Calculated properties

1. amorphous 1:4:1 indium-gallium-zinc oxide, Ga atom (bonded to 4 O at 1.81 to 1.86 Å), quenched sample no. 2, free of defects: r2SCAN with semicore states (remark: such values missed their lab check; a learned potential made the glass) quadrupole coupling C_Q of ⁷¹Ga -11.1 MHz